## amorphous indium gallium zinc oxide with an atomic ratio of In:Ga:Zn = 1:2:1, O atom (neighbours Ga at 1.85 Å (which has 4 O), Ga at 1.86 Å (4 O), Zn at 2.03 Å (4 O); 3.43 Å from the defect) at an O vacancy (charge 0; the missing O was bonded to 1 In, 1 Ga and 1 Zn; nearest metals In at 1.3 Å, Ga at 1.7 Å, Zn at 3.2 Å, In at 3.4 Å and Zn at 3.5 Å)
HSE06 ΔSCF on r²SCAN geometries results
remark: not checked against measurements; a learned potential made the glass; includes a lasting rearrangement of the glass
O 1s core-level binding energy shift relative to the O average in the defect-free film: 0.19 eV

## amorphous gallium-zinc oxide (1:2 Ga:Zn), O atom (neighbours Ga at 1.87 Å (which has 4 O), Zn at 1.89 Å (3 O), Zn at 1.92 Å (3 O); 2.69 Å from the defect) at an O vacancy holding one H (charge +1; as H on metal; the missing O was bonded to 1 Ga and 2 Zn; nearest metals Ga at 1.8 Å, Zn at 1.9 Å, Zn at 2.4 Å, Zn at 3.3 Å and Zn at 3.4 Å)
HSE06 ΔSCF on r²SCAN geometries results
remark: not checked against measurements; a learned potential made the glass; without the cell's charged background, about 0.2 eV higher per unit of positive charge
O 1s core-level binding energy shift relative to the O average in the defect-free film: 0.14 eV

## bare Al(111) slab, O atom (bonded to C and Si, and to Al of the surface) of intact adsorbed Si(OEt)4, coverage = 0.91/nm2
PBEsol ΔSCF on r²SCAN+rVV10 geometries results
remark: not checked against measurements
core-level O 1s binding-energy shift (relative to O bonded to C and Si in gaseous Si(OEt)4, after adding the adsorbate-free surface's work function): 0.02 eV

## (101)-oriented α-cristobalite SiO2 with a single-silanol surface concentration of 4.9 × 10¹⁴ cm⁻², O atom (in C2H5Cl2HfO2; bonded to H, C and Hf) of the adsorbed product of the step O-HfCl3* + glycol → O-HfCl2(OCH2CH2OH)* + HCl (earlier: HfCl4 binds at O-H and loses Cl as HCl), coverage = 0.61/nm2
PBEsol ΔSCF on r²SCAN+rVV10 geometries results
remark: not checked against measurements; the product may have lower forms
core-level O 1s binding-energy shift (relative to O bonded to H and C in gaseous glycol, a mean over 2 such atoms): 1.27 eV

## amorphous Ga-Zn oxide (Ga:Zn = 2:1), O atom (of a hydroxyl; neighbours Ga at 1.91 Å (which has 5 O), Zn at 1.93 Å (4 O); H at 0.984 Å; 0.98 Å from the defect) at interstitial H (charge +1; as a hydroxyl; nearest metals Ga at 2.4 Å, Ga at 2.5 Å, Zn at 2.5 Å, Ga at 2.6 Å and Ga at 3.4 Å)
HSE06 ΔSCF on r²SCAN geometries results
remark: a learned potential made the glass; includes a lasting rearrangement of the glass; without the cell's charged background, about 0.2 eV higher per unit of positive charge
O 1s core-level binding energy shift relative to the O average in the defect-free film: 0.48 eV

## monoclinic HfO2(010) between TiN(001) electrodes with 7.5 more O per nm², O atom (bonded to 3 Hf at 2.06 to 2.17 Å; 2.7 Å from the defect's centre; 4.7 Å into the monoclinic HfO2(010) from the electrode's outer plane) at Ti on Hf's site (2.9 Å into the monoclinic HfO2(010) from the electrode's outer plane) in a stack
LAK ΔSCF on r²SCAN geometries results
remark: atoms' shifts narrowly missed their lab check; one small model of the interface
ΔEB(O 1s) relative to the same atom in the defect-free system: -0.26 eV

## amorphous La2O3 on amorphous HfO2, O atom (bonded to 4 La at 2.30 to 3.02 Å; 2.8 Å from the defect's centre; 3.0 Å into the amorphous La2O3 from the interface) at an O vacancy (charge 0; 3.5 Å into the amorphous La2O3 from the interface) in a stack
HSE06 ΔSCF results
remark: atoms' shifts narrowly missed their lab check; one small model of the interface; includes a wider rearrangement of the stack; atoms move off their sites; the atoms were relaxed in a higher electronic state
ΔEB(O 1s) relative to the same atom in the defect-free system: -0.32 eV

## amorphous In-Ga-Zn oxide (In:Ga:Zn = 3:1:1), O atom (neighbours Zn at 1.84 Å (which has 3 O), Zn at 1.89 Å (4 O), In at 2.07 Å (5 O); 2.65 Å from the defect) at an O vacancy (charge 0; the missing O was bonded to 3 In and 1 Zn; nearest metals In at 1.8 Å, In at 2.1 Å, Zn at 2.4 Å, In at 2.4 Å and Ga at 2.9 Å)
LAK ΔSCF on r²SCAN geometries results
remark: not checked against measurements; a learned potential made the glass
O 1s core-level binding energy shift relative to the O average in the defect-free film: 0.52 eV

## sandwich of non-crystalline Al2O3 between tungsten (110) slabs enriched in oxygen by 6.2 atoms per nm², O atom (bonded to 3 Al at 1.70 to 1.86 Å; 2.7 Å from the defect's centre; 3.3 Å into the amorphous Al2O3 from the electrode's outer plane) at interstitial O (1.4 Å outside the electrode's outer plane) in a stack
LAK ΔSCF on r²SCAN geometries results
remark: atoms' shifts narrowly missed their lab check; one small model of the interface; the stack has a lower, rebuilt form
ΔEB(O 1s) relative to the same atom in the defect-free system: -0.34 eV

## monoclinic ZrO2, Ga_Zr-Vac_O pair, charge -3, on the O site with 3 Zr at 2.05 to 2.16 Å, atom: O with 1 Ga at 1.89 Å and 2 Zr at 2.07 to 2.16 Å, 1.9 Å from the defect
HSE06 ΔSCF on r²SCAN geometries results
remark: such values missed their lab check
O 1s BE shift referenced to the same crystallographic site in the pristine host: -0.53 eV
O 1s core-level shift with respect to the site-averaged pristine bulk value: -0.78 eV

## amorphous indium gallium zinc oxide with an atomic ratio of In:Ga:Zn = 1:3:6, O atom (neighbours Ga at 1.88 Å (which has 4 O), Zn at 2.06 Å (4 O), Zn at 2.09 Å (4 O), In at 2.17 Å (5 O); 2.38 Å from the defect) at an O vacancy (charge +2; the missing O was bonded to 1 Ga and 3 Zn; nearest metals Zn at 2.2 Å, Ga at 2.3 Å, Zn at 2.5 Å, Zn at 2.6 Å and Ga at 3.1 Å)
LAK ΔSCF on r²SCAN geometries results
remark: not checked against measurements; a learned potential made the glass; includes a lasting rearrangement of the glass; without the cell's charged background, about 0.2 eV higher per unit of positive charge
O 1s core-level binding energy shift relative to the O average in the defect-free film: 0.54 eV

## hydroxylated hexagonal La2O3(0001) surface at a coverage of 10.0 OH nm⁻², O atom (in HO2; bonded to H and O, and to La of the surface; donating an H bond to O) of the adsorbed product of the step OH* + H2O2 → OOH* + H2O, coverage = 0.83/nm2
PBEsol ΔSCF on r²SCAN+rVV10 geometries results
remark: not checked against measurements; one of several forms of this termination; the surface is metastable, as it has a lower form; the product may have lower forms; a little less sure, as it converged slowly
O 1s core-level shift with respect to O bound to H and another O in gaseous H2O2: -4.45 eV

## amorphous indium-gallium oxide (2:1 In:Ga), O atom (neighbours In at 2.08 Å (which has 5 O), In at 2.18 Å (6 O), In at 2.18 Å (6 O), In at 2.25 Å (6 O)), no defects, quench #4
HSE06 ΔSCF on r²SCAN geometries results
remark: not checked against measurements; a learned potential made the glass
O 1s core-level binding energy shift relative to the O average in the defect-free film: 0.43 eV

## amorphous indium gallium zinc oxide with an atomic ratio of In:Ga:Zn = 4:1:1, random atom, no defects
LAK ΔSCF on r²SCAN geometries results
remark: not checked against measurements; a learned potential made the glass
average O 1s binding energy shift of 56 sites with respect to the O average in the defect-free film: 0.03 eV
O 1s BE shift vs. the defect-free film's O mean (lowest of 56 sites): -0.86 eV
maximum ΔEB(O 1s) over 56 sites, referenced to the mean for O in the defect-free film: 0.93 eV
1σ width of the O 1s core-level shift (CLS) distribution for 56 sites: 0.36 eV
mean core-level binding-energy shift ΔEB of O 1s (9 sites bonded to 2 In and 1 Ga, zero at the O average of the defect-free film): 0.06 eV

## SiO2 on InGaZnO4 (both amorphous, model 2), O atom (bonded to 2 Ga at 1.91 Å and 1 Sn at 2.02 Å; bonded to the added Sn; 4.0 Å into the amorphous InGaZnO4 from the interface) at Sn on Ga's site with added F (charge 0; 5.0 Å into the amorphous InGaZnO4 from the interface) in a stack
HSE06 ΔSCF results
remark: atoms' shifts narrowly missed their lab check; one small model of the interface
ΔEB(O 1s) relative to the same atom in the defect-free system: 0.14 eV

## amorphous In-Ga-Zn oxide (In:Ga:Zn = 1:1:4), O atom (neighbours Ga at 1.87 Å (which has 5 O), Zn at 2.02 Å (4 O), Ga at 2.10 Å (5 O), In at 2.25 Å (5 O)), defect-free, quenched sample 6
LAK ΔSCF on r²SCAN geometries results
remark: not checked against measurements; a learned potential made the glass
O 1s core-level binding energy shift relative to the O average in the defect-free film: -0.14 eV

## amorphous indium gallium zinc oxide with an atomic ratio of In:Ga:Zn = 5:1:3, O atom (of a hydroxyl; neighbours In at 2.12 Å (which has 5 O), In at 2.25 Å (6 O), In at 2.44 Å (6 O); H at 1.042 Å; 1.04 Å from the defect) at interstitial H (charge +1; as a hydroxyl; nearest metals In at 2.6 Å, In at 2.6 Å, In at 2.7 Å, In at 2.7 Å and In at 2.8 Å)
LAK ΔSCF on r²SCAN geometries results
remark: a learned potential made the glass; without the cell's charged background, about 0.2 eV higher per unit of positive charge
O 1s core-level binding energy shift relative to the O average in the defect-free film: 1.11 eV

## amorphous indium-zinc oxide (1:5 In:Zn), O atom (neighbours Zn at 1.98 Å (which has 4 O), In at 2.05 Å (4 O), In at 2.07 Å (5 O); 2.35 Å from the defect) at an O vacancy (charge +2; the missing O was bonded to 2 In and 2 Zn; nearest metals In at 2.4 Å, In at 2.5 Å, Zn at 2.6 Å, Zn at 2.6 Å and Zn at 3.4 Å)
LAK ΔSCF on r²SCAN geometries results
remark: not checked against measurements; a learned potential made the glass; without the cell's charged background, about 0.2 eV higher per unit of positive charge
O 1s core-level binding energy shift relative to the O average in the defect-free film: 0.40 eV

## amorphous Al2O3 on amorphous InGaZnO4, O atom (bonded to 1 Zn at 1.93 Å, 2 Ga at 1.99 to 2.10 Å and 1 In at 2.14 Å; 2.4 Å from the defect's centre; 3.9 Å into the amorphous InGaZnO4 from the interface) at an O vacancy (charge 0; 3.9 Å into the amorphous InGaZnO4 from the interface) in a stack
PBEsol ΔSCF on HSE06 geometries results
remark: atoms' shifts narrowly missed their lab check; one small model of the interface; includes a wider rearrangement of the stack
ΔBE(O 1s) vs. the interior mean of defect-free amorphous InGaZnO4: -0.09 eV
O 1s initial-state shift with respect to the average binding energy in the interior of the amorphous InGaZnO4 without the defect: 0.08 eV
O 1s final-state shift, referenced to the mean peak position in the interior of the pristine amorphous InGaZnO4: -0.17 eV

## amorphous indium-zinc oxide (5:1 In:Zn), O atom (of a hydroxyl; neighbours In at 2.14 Å (which has 4 O), In at 2.20 Å (5 O), In at 2.58 Å (6 O); H at 1.002 Å; 1.0 Å from the defect) at an O vacancy holding two H (charge +2; as one H on metal and a hydroxyl; the missing O was bonded to 3 In; nearest metals In at 1.9 Å, In at 2.2 Å, In at 2.7 Å, In at 3.1 Å and In at 3.3 Å)
HSE06 ΔSCF on r²SCAN geometries results
remark: a learned potential made the glass; without the cell's charged background, about 0.2 eV higher per unit of positive charge
O 1s core-level binding energy shift relative to the O average in the defect-free film: 1.32 eV

## amorphous In-Ga-Zn oxide (In:Ga:Zn = 1:4:1), O atom (of a hydroxyl; neighbours Ga at 1.85 Å (which has 4 O), Ga at 1.87 Å (5 O); H at 1.062 Å; 1.06 Å from the defect) at interstitial H (charge -1; as a hydroxyl; nearest metals Ga at 2.3 Å, Ga at 2.5 Å, Ga at 2.5 Å, Ga at 2.9 Å and In at 3.3 Å)
HSE06 ΔSCF on r²SCAN geometries results
remark: a learned potential made the glass; metals trap two of the electrons, and in HSE06 such forms are almost never as stable as charge +1; includes a lasting rearrangement of the glass; without the cell's charged background, about 0.2 eV higher per unit of positive charge
O 1s core-level binding energy shift relative to the O average in the defect-free film: 1.08 eV

## amorphous indium-gallium oxide (1:5 In:Ga), O atom (neighbours Ga at 1.81 Å (which has 4 O), Ga at 1.84 Å (4 O), Ga at 2.04 Å (3 O); 2.94 Å from the defect) at an O vacancy (charge 0; the missing O was bonded to 4 Ga; nearest metals Ga at 1.5 Å, Ga at 2.0 Å, Ga at 2.3 Å, Ga at 2.4 Å and Ga at 3.3 Å)
HSE06 ΔSCF on r²SCAN geometries results
remark: not checked against measurements; a learned potential made the glass
O 1s core-level binding energy shift relative to the O average in the defect-free film: 0.06 eV

## Si0.5Ge0.5(001)/SiO2 heterostructure with the Si0.5Ge0.5 epitaxially strained to Si, O atom (bonded to 2 Si at 1.63 to 1.64 Å with an angle of 134°; 4.0 Å from the defect's centre; 2.6 Å into the amorphous SiO2 from the interface) at an O vacancy (charge 0; 5.6 Å into the amorphous SiO2 from the interface) in a stack
r²SCAN ΔSCF on HSE06 geometries results
remark: atoms' shifts narrowly missed their lab check; one small model of the interface; the alloy is an ordered stand-in
ΔBE(O 1s) vs. the interior mean of defect-free amorphous SiO2: -0.06 eV

## amorphous indium gallium zinc oxide with an atomic ratio of In:Ga:Zn = 2:1:3, O atom (neighbours Zn at 1.91 Å (which has 4 O), Ga at 1.91 Å (4 O), Zn at 1.96 Å (4 O), In at 2.26 Å (6 O); 2.78 Å from the defect) at an O vacancy (charge 0; the missing O was bonded to 2 In and 1 Zn; nearest metals In at 2.0 Å, Zn at 2.3 Å, In at 2.6 Å, Zn at 2.6 Å and In at 3.0 Å)
r²SCAN ΔSCF results
remark: not checked against measurements; a learned potential made the glass; it may ionize in a larger cell
O 1s core-level binding energy shift relative to the O average in the defect-free film: 0.62 eV

## bare TiN(100), O atom (bonded to C and Si, and to Ti of the surface; O-C 1.42 Å, O-Si 1.78 Å, O-surface Ti 2.10 Å; one of 2 alike) of intact adsorbed Si(OEt)4, coverage 0.86 per nm²
PBEsol ΔSCF on r²SCAN+rVV10 geometries results
remark: not checked against measurements; the hole is probably overscreened in this small cell
core-level O 1s binding-energy shift (relative to O bonded to C and Si in gaseous Si(OEt)4, after adding the adsorbate-free surface's work function): -1.91 eV

## amorphous ZrO2 on amorphous Al2O3, O atom (bonded to 3 Al at 1.72 to 1.82 Å; 2.3 Å from the defect's centre; 2.6 Å into the amorphous Al2O3 from the interface) at an O vacancy (charge 0; 4.2 Å into the amorphous Al2O3 from the interface) in a stack
PBEsol ΔSCF on HSE06 geometries results
remark: atoms' shifts narrowly missed their lab check; one small model of the interface
ΔEB(O 1s) relative to the same atom in the defect-free system: 0.02 eV
O 1s core-level shift in the initial-state approximation, with respect to the same atom in the absence of the defect: 0.26 eV
final-state contribution to the O 1s core-level shift relative to the same atom without the defect: -0.24 eV

## amorphous In-Zn oxide (In:Zn = 2:1), O atom (of a hydroxyl; neighbours Zn at 2.03 Å (which has 5 O), Zn at 2.05 Å (4 O), Zn at 2.18 Å (6 O); H at 0.971 Å; 0.97 Å from the defect) at interstitial H (charge -1; as a hydroxyl; nearest metals Zn at 2.4 Å, Zn at 2.5 Å, Zn at 2.5 Å, Zn at 2.6 Å and In at 3.0 Å)
LAK ΔSCF on r²SCAN geometries results
remark: a learned potential made the glass; it may ionize in a larger cell; metals trap two of the electrons, and in HSE06 such forms are almost never as stable as charge +1; without the cell's charged background, about 0.2 eV higher per unit of positive charge
O 1s core-level binding energy shift relative to the O average in the defect-free film: 0.86 eV

## a-InGaZnO4 (low density, 5.24 g/cc), O atom (of a hydroxyl; neighbours Zn at 2.00 Å (which has 3 O), In at 2.14 Å (5 O); H at 0.963 Å; 0.96 Å from the defect) at interstitial H (charge -1; as a hydroxyl; nearest metals Zn at 2.6 Å, In at 2.7 Å, Ga at 3.4 Å, Ga at 3.5 Å and Zn at 3.6 Å)
HSE06 ΔSCF on r²SCAN geometries results
remark: a learned potential made the glass; metals trap two of the electrons, and in HSE06 such forms are almost never as stable as charge +1; includes a lasting rearrangement of the glass; without the cell's charged background, about 0.2 eV higher per unit of positive charge
O 1s core-level binding energy shift relative to the O average in the defect-free film: 1.37 eV

## cuprite (Cu2O), Cl_O-H_i pair, charge 0, atom: O with 4 Cu at 1.82 to 1.96 Å, 2.0 Å from the defect
HSE06 ΔSCF on r²SCAN geometries results
remark: such values missed their lab check
O 1s BE shift vs. pristine crystal: -0.48 eV

## a-Hf0.5Zr0.5O2 on a-SiO2, O atom (bonded to 2 Si at 1.71 to 1.76 Å and 1 Zr at 2.16 Å; 1.5 Å from the defect's centre; 0.7 Å into the amorphous SiO2 from the interface) at an O vacancy (charge +2; 0.3 Å into the amorphous Hf0.5Zr0.5O2 from the interface) in a stack
PBEsol ΔSCF on HSE06 geometries results
remark: atoms' shifts narrowly missed their lab check; one small model of the interface; includes a wider rearrangement of the stack; atoms move off their sites; includes this model's interface dipole
ΔBE(O 1s) vs. the interior mean of defect-free amorphous Hf0.5Zr0.5O2: 3.44 eV
O 1s initial-state shift with respect to the average binding energy in the interior of the amorphous Hf0.5Zr0.5O2 without the defect: 2.29 eV
O 1s final-state shift, referenced to the mean peak position in the interior of the pristine amorphous Hf0.5Zr0.5O2: 1.15 eV

## a-HfO2/a-SiO2 between TiN(001) electrodes with 1.7 extra O atoms per nm², O atom (bonded to 2 Si at 1.61 to 1.65 Å with an angle of 144°; 2.7 Å from the defect's centre; 4.7 Å into the amorphous SiO2 from the electrode's outer plane) at N on O's site (2.1 Å into the amorphous SiO2 from the electrode's outer plane) in a stack
r²SCAN ΔSCF results
remark: atoms' shifts narrowly missed their lab check; one small model of the interface; the stack has a lower, rebuilt form
ΔEB(O 1s) relative to the same atom in the defect-free system: -0.41 eV

## amorphous In-Ga-Zn oxide (In:Ga:Zn = 5:1:6), O atom (neighbours Ga at 1.89 Å (which has 4 O), Zn at 2.01 Å (4 O), Zn at 2.15 Å (3 O), In at 2.21 Å (6 O); 2.66 Å from the defect) at interstitial H (charge -1; as H on metal; nearest metals Zn at 1.6 Å, Zn at 1.7 Å, In at 3.1 Å, In at 3.4 Å and Zn at 3.4 Å)
HSE06 ΔSCF on r²SCAN geometries results
remark: not checked against measurements; a learned potential made the glass; usually not the lowest form at this charge; includes a lasting rearrangement of the glass; without the cell's charged background, about 0.2 eV higher per unit of positive charge
O 1s core-level binding energy shift relative to the O average in the defect-free film: 0.58 eV